* Ru$_{3}$Ir$_{2}$Co$_{2}$ in R$\bar{3}$m: r²SCAN+rVV10 (remark: doubtful: it includes the strain energy of another functional's geometry) heat of formation 0.13 eV/atom
* Ti$_{3}$MoCo$_{2}$ in P$\bar{3}$m1: MS-PBEl (remark: doubtful: it includes the strain energy of another functional's geometry) heat of formation -0.35 eV/atom
* NpSbSe in P4/nmm: r2SCAN heat of formation -1.38 eV/atom
* MoNi$_{5}$ in P$\bar{6}$2m: r2SCAN (remark: doubtful: it includes the strain energy of another functional's geometry) heat of formation 0.01 eV/atom